First-principles data

According to r²SCAN, (Zn, Zr)-codoped w-AlN with Zn on 25% and Zr on 25% of cation sites (fully relaxed, single Al24Zn12Zr12N48 SQS, single domain) (remark: not checked against measurements) has an elastic constant C11 of 274 GPa, an elastic constant C12 of 137 GPa, an elastic constant C13 of 122 GPa, an elastic constant C33 of 206 GPa and an elastic constant C44 of 84 GPa.